Computed values

| formula | space group | system | functional | result |
|---|---|---|---|---|
| monoclinic Sr₄Cu₂Al₃ | C2/m, monoclinic | - | DFT-r2SCAN | energy of formation -0.16 eV/atom |
| CsRb4Br5 | Immm | - | DFT-PBEsol | lowest optical phonon at the zone centre (negative if imaginary) 27.89 cm⁻¹ |
| KBH4 | P42/nmc | (100) surface, 9.3 Å film | LAK | computed smallest direct gap 6.084 eV |
| Sr2Ca4La | P3m1 | (11-20) surface, 3.9 Å film | WC | density of states within about 0.2 eV of the Fermi level 1.381 states/eV per atom |